Simulation summary

crystal	symmetry	case	experiment	theory	remark	result
NiAgIn$_2$	P2$_1$/m	-	-	PBEsol	-	ρ$_{calc}$ 9.200 g/cc; avg. NN distance r$_{NN}$ 2.656 Å; unit cell dimension a 5.530 Å; lattice parameter b 4.269 Å; cell length c 6.603 Å; conventional unit-cell parameter β 113.4 degrees
InAt	Fm$\bar{3}$m	-	-	r2SCAN	-	ρ$_{calc}$ 6.103 g/cc; avg. NN distance r$_{NN}$ 3.535 Å; unit cell dimension a 7.071 Å; average In-site bond length (6 nearest neighbors) 3.535 Å
Sn$_2$CSi$_5$	Cmm2	-	-	r2SCAN	-	ρ$_{calc}$ 3.971 g/cc; avg. NN distance r$_{NN}$ 2.214 Å; unit cell dimension a 7.617 Å; lattice parameter b 7.763 Å; cell length c 5.513 Å; average C-site bond length (4 nearest neighbors) 2.151 Å
CuAlSSe	P1	P1 configuration, 58% heteroatomic pairs	-	HSE06	-	ρ$_{calc}$ 4.140 g/cc; avg. NN distance r$_{NN}$ 2.313 Å; unit cell dimension a 6.623 Å; lattice parameter b 6.625 Å; cell length c 7.763 Å
MoNi$_7$	Fm$\bar{3}$m	-	-	PBEsol	-	ρ$_{calc}$ 9.581 g/cc; avg. NN distance r$_{NN}$ 2.495 Å; unit cell dimension a 7.056 Å; average Mo-site bond length (12 nearest neighbors) 2.495 Å
V$_2$CuAl$_2$Ga	I4/mmm	-	-	PBEsol	-	ρ$_{calc}$ 5.931 g/cc; avg. NN distance r$_{NN}$ 2.636 Å; unit cell dimension a 3.754 Å; cell length c 22.98 Å; average V-site bond length (14 nearest neighbors) 2.844 Å
rock salt TaC	-	uniaxial strain ε = +1.6% along [110]	unstrained TaC (NaCl type, Fm-3m): density 14.5 g/cm³ (X-ray density)	r2SCAN	-	ρ$_{calc}$ 14.30 g/cc; avg. NN distance r$_{NN}$ 2.228 Å; min. Ta–1NN distance 2.228 Å; distance from tantalum to the furthest atom in its first coordination sphere 2.243 Å; average lateral strain -0.364 %
Ca2CoWO6	Fm-3m	-	-	r2SCAN	-	ρ$_{calc}$ 5.887 g/cc; avg. NN distance r$_{NN}$ 2.087 Å; unit cell dimension a 7.790 Å; average Ca-site bond length (12 nearest neighbors) 2.754 Å
Ag$_7$Ge	Fm$\bar{3}$m	+1% (001) biaxial strain	-	r2SCAN	-	ρ$_{calc}$ 9.868 g/cc; avg. NN distance r$_{NN}$ 2.898 Å; min. Ge–1NN distance 2.898 Å; distance from germanium to the furthest atom in its first coordination sphere 2.933 Å; (001) out-of-plane strain -1.448 %
Ti2Fe2In	P4/mbm	-	-	r2SCAN	doubtful	ρ$_{calc}$ 6.860 g/cc; avg. NN distance r$_{NN}$ 2.505 Å; unit cell dimension a 7.037 Å; cell length c 3.151 Å; average Fe-site bond length (11 nearest neighbors) 2.718 Å
RbMgLiTe2	I-4m2	-	-	PBEsol	-	ρ$_{calc}$ 3.965 g/cc; avg. NN distance r$_{NN}$ 3.014 Å; unit cell dimension a 4.548 Å; cell length c 15.06 Å; average Li-site bond length (8 nearest neighbors) 3.009 Å
Cu$_2$InSn	Amm2	-	-	r2SCAN	-	ρ$_{calc}$ 8.409 g/cc; avg. NN distance r$_{NN}$ 2.594 Å; unit cell dimension a 4.085 Å; lattice parameter b 3.645 Å; cell length c 9.565 Å; minimum pair distance r$_{min}$ around Sn sites 2.690 Å
Mn$_5$Ni$_7$	Cmmm	-	-	r2SCAN	-	ρ$_{calc}$ 7.876 g/cc; avg. NN distance r$_{NN}$ 2.505 Å; unit cell dimension a 5.261 Å; lattice parameter b 16.03 Å; cell length c 3.429 Å; average Mn-site bond length (12 nearest neighbors) 2.604 Å
Co7Ni3	C2/m	-	-	PBEsol	-	ρ$_{calc}$ 9.401 g/cc; avg. NN distance r$_{NN}$ 2.441 Å; unit cell dimension a 12.48 Å; lattice parameter b 3.465 Å; cell length c 4.900 Å; conventional unit-cell parameter β 101.0 degrees
MnAl	Pm-3m	+0.8% biaxial strain in the (001) plane	unstrained MnAl (τ (L1_0), P4/mmm): density 5.2 g/cm³	PBEsol	-	ρ$_{calc}$ 5.502 g/cc; avg. NN distance r$_{NN}$ 2.523 Å; min. Al–1NN distance 2.523 Å; distance from aluminum to the furthest atom in its first coordination sphere 2.523 Å; (001) out-of-plane strain -1.707 %
NdGeSi	Cmcm	-	-	PBEsol	-	ρ$_{calc}$ 6.278 g/cc; avg. NN distance r$_{NN}$ 2.689 Å; unit cell dimension a 3.963 Å; lattice parameter b 17.19 Å; cell length c 3.804 Å; average Nd-site bond length (10 nearest neighbors) 3.088 Å
SrLa2Se2F4	I4/mmm	-	-	PBEsol	-	ρ$_{calc}$ 5.947 g/cc; avg. NN distance r$_{NN}$ 2.633 Å; unit cell dimension a 4.086 Å; cell length c 20.05 Å; average Se-site bond length (9 nearest neighbors) 3.142 Å
Cu$_4$AuIn	C2/m	-	-	r2SCAN	-	ρ$_{calc}$ 11.10 g/cc; avg. NN distance r$_{NN}$ 2.588 Å; unit cell dimension a 9.072 Å; lattice parameter b 3.472 Å; cell length c 5.664 Å; conventional unit-cell parameter β 108.3 degrees
LiYbTe$_2$	R$\bar{3}$m	-	-	PBEsol	-	ρ$_{calc}$ 6.763 g/cc; avg. NN distance r$_{NN}$ 2.982 Å; unit cell dimension a 4.222 Å; cell length c 20.77 Å; average Te-site bond length (6 nearest neighbors) 2.989 Å
B33 CuZr	-	-	CuZr (amorphous): density 7.3 g/cm³	PBEsol	-	ρ$_{calc}$ 7.587 g/cc; avg. NN distance r$_{NN}$ 2.617 Å; unit cell dimension a 3.193 Å; lattice parameter b 10.40 Å; cell length c 4.082 Å; minimum pair distance r$_{min}$ around Cu sites 2.505 Å
RaSiCl6	R-3	-	-	HSE06	-	ρ$_{calc}$ 3.755 g/cc; avg. NN distance r$_{NN}$ 2.349 Å; unit cell dimension a 9.376 Å; cell length c 8.134 Å; average Si-site bond length (6 nearest neighbors) 2.212 Å
RePd2Co	I4/mmm	-	-	PBEsol	-	ρ$_{calc}$ 14.38 g/cc; avg. NN distance r$_{NN}$ 2.597 Å; unit cell dimension a 3.673 Å; cell length c 7.841 Å; average Re-site bond length (12 nearest neighbors) 2.657 Å
MnAu$_3$In	P2$_1$/m	-	-	r2SCAN	-	ρ$_{calc}$ 14.13 g/cc; avg. NN distance r$_{NN}$ 2.819 Å; unit cell dimension a 4.967 Å; lattice parameter b 4.893 Å; cell length c 7.747 Å; conventional unit-cell parameter β 108.2 degrees
La$_2$RhGa$_4$Ge$_2$	I4/mmm	-	-	r2SCAN	-	ρ$_{calc}$ 7.004 g/cc; avg. NN distance r$_{NN}$ 2.747 Å; unit cell dimension a 4.369 Å; cell length c 20.00 Å; average Ga-site bond length (11 nearest neighbors) 2.919 Å